Computed values

- ZrS2-supported ZrSSe layer (Se-Zr-S upward) in AbC BaC registry, sites lettered from the bottom, anions in capitals, strained to a common lattice: rev-vdW-DF2 (remark: not checked against measurements) potential step ΔV (upper minus lower vacuum) -48.2 mV, ω_shear (rigid layers) 15.6 cm⁻¹, interlayer breathing mode frequency in the rigid-layer approximation 36.9 cm⁻¹